PET-OMat-S (machine-learned potential) predicts that ferric antimonate in No. 65 has a shear modulus (Hill average) of 83.63 GPa, a Young's modulus (Hill average) of 216.6 GPa, a Poisson's ratio (Hill average) of 0.295, a longitudinal speed of sound in a polycrystal of 7.041 km/s, a transverse speed of sound in a polycrystal of 3.796 km/s and an elastic Debye temperature of 558.6 K.
DFT (r2SCAN) predicts that a neutral niobium monovacancy (v(Nb)) in Al1 Nb2 V3 in No. 166 (supercell size: 24 atoms, reference: pure elements) has a defect formation energy of 4.28 eV.
TM gives YAu in Cmcm a density of states within about 0.2 eV of the Fermi level of 0.776 states/eV per atom and a mean Fermi velocity of 3.624 10⁵ m/s.
DFT (r2SCAN) gives the neutral cadmium self-interstitial (Cd(i)) in ordered Cd0.5Hg0.5Se in No. 122 (32-atom host supercell) a largest shift of a host atom of 2.993 Å.
hybrid DFT (HSE06) predicts that the (0 1 0) face of Hg1 Se2 Tl2 in No. 55 (5.7 Å slab) has a calculated band gap of 1.90 eV.
HSE12 predicts that the (0 0 1) face of F6 Fe1 La1 in No. 225 (4.3 Å slab) has a net moment of 0.62 μB/atom.
DFT (r2SCAN) predicts that the (1 0 0) face of ordered Zr0.5Ti0.5Si in No. 31 (3.7 Å slab) has a work function of 4.05 eV.
hybrid DFT (HSE06) gives a neutral magnesium monovacancy (V(Mg)) (site 2 of 2) in magnesium orthogermanate in No. 148 (42-atom host supercell) a calculated widest gap near the Fermi level of 4.992 eV and a calculated gap between filled and empty levels of 4.992 eV. In experiments on Mg2GeO4 (spinel, Fd-3m), the optical gap is 5.1 eV (film, spectroscopic ellipsometry).